| Compound | Symmetry | Case | Method | Remark | Result |
|---|---|---|---|---|---|
| Nb2CrFe3 | R-3m | - | DFT-PBEsol | - | density of states within about 0.4 eV of the Fermi level 1.345 states/eV per atom |
| scandium sesquitelluride | Immm | (010) slab, 17.3-Å-thick slab | DFT-HSE06 | - | ionization energy 5.30 eV |
| ordered MoS<sub>0.5</sub>Te<sub>1.5</sub> | P-6m2 | neutral antisite molybdenum on the tellurium sublattice (site 3 of 3), 36-atom simulation cell, with respect to the elemental phases | DFT (LDA) | doubtful: it includes the strain energy of another functional's geometry | formation energy 4.25 eV |
| WPt4 | I4/m | (110) surface, 4.4 Å film | MGGAC | - | density of states within about 0.2 eV of the Fermi level 0.938 states/eV per atom |
| magnesium zinc oxide Mg<sub>6</sub>ZnO<sub>7</sub> | I4/mmm | - | DFT-PBEsol | - | static dielectric constant 11.4 |
| Sr-Ca compound Sr<sub>5</sub>Ca | Pmmn | (010) slab, 12.5-Å-thick slab | DFT-r2SCAN | - | calculated band gap 0.00 eV |
| Li<sub>2</sub>AgAsS<sub>4</sub> | I-42m | - | GAM | - | mean electron effective mass 0.74 m_e |
| Mg-Ag-Sn compound Mg<sub>5</sub>AgSn<sub>4</sub> | P4/mmm | neutral hydrogen interstitial, supercell size: 40 atoms | DFT-r2SCAN | - | density of states within about 0.4 eV of the Fermi level 0.382 states/eV per atom |
| Y-Sc-In compound Y<sub>3</sub>ScIn<sub>4</sub> | P4/mmm | (110) slab, 5.1-Å-thick slab | DFT-r2SCAN | - | mean distance to the nearest neighbour 3.193 Å; distance between the film's outermost nuclei 3.023 Å; shortest distance between two atoms 3.091 Å |
| BaGa2O4 | Fd-3m | - | r2SCAN+D4 | doubtful: it includes the strain energy of another functional's geometry | formation energy -2.16 eV/atom |
| Ru3B | Cmcm | (110) surface, 13.3 Å film | DFT-HSE06 | - | work function 4.30 eV |
| silver zinc indium sulfide AgZn<sub>3</sub>InS<sub>5</sub> | P1 | selenium dopant on a sulfur site (site 2 of 10), 1 out of 20 | DFT-HSE06 | - | calculated widest gap near the Fermi level 2.304 eV; calculated gap between filled and empty levels 2.304 eV |
| Zr<sub>2</sub>TiS<sub>3</sub>Se<sub>3</sub> | Cm | atomically thin sheet, 2-layer | r2SCAN+rVV10+SOC | - | electron affinity 5.52 eV |
| Y-Zr-Co compound Y<sub>2</sub>ZrCo<sub>2</sub> | Immm | (100) slab, 7.5-Å-thick slab | DFT-r2SCAN | - | density of states within about 0.2 eV of the Fermi level 0.985 states/eV per atom |
| Ca2TiO4 | Fddd | neutral Ca vacancy, 28-atom cell, from the pure elements | SevenNet-0 (machine-learned potential) | - | formation energy 8.58 eV |
| RuRh8 | I4/mmm | (100) surface, 16.0 Å film | WC | - | work function 4.38 eV |
| Ti3CoS6 | R-3 | (11-20) surface, 11.5 Å film | DFT-HSE06 | - | density of states within about 0.2 eV of the Fermi level 0.346 states/eV per atom |
| Pt-Zn-In compound PtZnIn | F-43m | - | DFT-HSE06 | - | calculated band gap 0.00 eV |
| cesium mercury aluminum fluoride CsHgAlF<sub>6</sub> | P312 | neutral fluorine vacancy defect, 27-atom simulation cell, with respect to the elemental phases | DFT (LDA) | doubtful: it includes the strain energy of another functional's geometry | formation energy 4.07 eV |
| Ti-Zn-Al compound Ti<sub>2</sub>ZnAl | P4/mmm | neutral antisite titanium on the zinc sublattice, 32-atom simulation cell, with respect to the elemental phases | MACE-MPA-0 (machine-learned potential) | - | formation energy 0.81 eV |
| ordered Hf<sub>0.6</sub>Zr<sub>0.4</sub>N | I4/mmm | boron dopant on a nitrogen site (next to 1 Hf and 5 Zr), 1 out of 25 | MACE-MPA-0 (machine-learned potential) | - | substitution energy 1.50 eV |
| AgAlO2 | P63/mmc | - | HISS | - | calculated smallest direct gap 4.906 eV |
| cesium copper nickel arsenide Cs<sub>4</sub>Cu<sub>3</sub>NiAs<sub>4</sub> | P1 | - | DFT-HSE06 | - | calculated band gap 0.00 eV |
| MnSbTe | - | neutral manganese vacancy defect in a sheet, supercell size: 36 atoms | DFT-HSE06 | doubtful | work function 4.29 eV |